r²SCAN on HSE06 geometries run on monoclinic HfO2, pair made of a niobium dopant on a hafnium site and a vacancy on the oxygen sublattice, charge 0, spin 1/2, on the O site with 4 Hf at a mean 2.20 Å, about C1 symmetry, nucleus: Nb with 6 O at 2.04 to 2.24 Å, part of the defect and with the most spin finished: site spin magnetisation (Voronoi-cell integration) = 0.763 electrons